Calculated properties

1. Al2Ge2O7 [C2/c], (110) surface, ending in half a plane of Ge2O2 over O, from the bulk band edges: r2SCAN electron affinity 3.46 eV
2. Lu<sub>6</sub>FeSb<sub>2</sub> [#189], (0001) slab, Lu<sub>3</sub>Fe-terminated, with Lu<sub>3</sub>Sb<sub>2</sub> beneath: r2SCAN work function 3.06 eV